First-principles data

SnAgCa2 in Fm-3m, cubic by r²SCAN -> formation enthalpy -0.6 eV per atom
Sn2InSr in P4/mmm, tetragonal by r²SCAN -> L* 88, CIELAB a* -3, b* 3, C* value in CIELAB color space 4
dicobalt boride in Pnma, orthorhombic by r²SCAN -> average Bader volume of Co 9.3 Å3, average Bader volume of B 7.4 Å3
NpLa2Na3S6 in C2/m, monoclinic by r²SCAN+rVV10 -> convex hull distance ΔE_hull 1 meV/atom, cohesive energy 4.98 eV per atom, density 4.36 g/cm3
Al2S2BrCl in Cm, monoclinic by r²SCAN+rVV10 -> m_e* 0.54 m₀
InZnCa3 in Cmcm, orthorhombic by r²SCAN -> avg. Bader charge (Ca) 1.22 e, avg. Bader charge (Zn) -1.59 e, avg. Bader charge (In) -2.07 e
NbGaCa4O8 in P21/c, monoclinic by r²SCAN -> 4s orbital population per Ga atom (occupied states) 0.6, normalized first moment of the occupied Ga 4s projected density of states about the VBM -6.78 eV, 4p orbital population per Ga atom (occupied states) 0.9, normalized first moment of the occupied Ga 4p projected density of states about the VBM -2.48 eV, 4d orbital population per Nb atom (occupied states) 2.6, normalized first moment of the occupied Nb 4d projected density of states about the VBM -3.50 eV
AuPd3Yb2Si4 in P-4m2, tetragonal by r²SCAN -> ρλ product along the least favorable axis 14.0 ×10⁻¹⁶ Ω m²
NbRh5In4 in P4/mmm by r²SCAN -> unscreened Drude plasma frequency ħω_p 4.57 eV, lowest unscreened intraband plasma energy over electric-field directions 4.28 eV, lowest plasmon energy ħω_pl 12.38 eV, solar-weighted absorptance of an optically thick sample 42 %, VLT (10 nm film) 25 %, width of the energy range where the principal components of Re ε differ in sign 0.00 eV
Te6O11Cl2 in Cmcm, orthorhombic by r²SCAN+rVV10 -> m_e* 1.60 m₀
Zn3PtRh2Y3 in P-62m, hexagonal by r²SCAN -> imaginary part of the interband dielectric function at 3 eV 13, imaginary part of the interband dielectric function at 5 eV 5.5
Al2AgRbCl8 in P-3, trigonal by r²SCAN+rVV10 -> convex hull distance ΔE_hull 0.0 meV/atom, cohesive energy 3.62 eV per atom, density 2.80 g/cm3